First-principles data

## InGaCl6, 2D form
GGA-PBEsol results
remark: doubtful: the cell and its end members may not have kept one structure
alloy formation energy referenced to the corresponding InCl3 and GaCl3 sheets: 4.355 meV per atom